DFT results

| crystal | case | functional | phonon-induced electrical resistivity parallel to the basal plane at 300 K [μΩ·cm] | ρph(300 K) along c [μΩ·cm] | λep | electron mean free path λ (300 K) [nm] | expt. |
|---|---|---|---|---|---|---|---|
| hexagonal close-packed Mg | - | DFT (r2SCAN) | 4.468 | 3.689 | 0.232 | 26.94 | resistivity = 4.5 μΩ cm (hexagonal, single crystal, in the basal plane, 298 K), resistivity = 3.9 μΩ cm (hcp, along c, 293 K), electron–phonon coupling constant = 0.35 |
| B1 TiC | +0.8% biaxial strain in the (001) plane | DFT (r2SCAN) | 12.72 | 12.01 | 0.212 | 21.78 | unstrained TiC (Fm-3m): resistivity = 70 μΩ cm (ceramic, 293 K); unstrained TiC (cubic, Fm-3m): resistivity = 52.5 μΩ cm |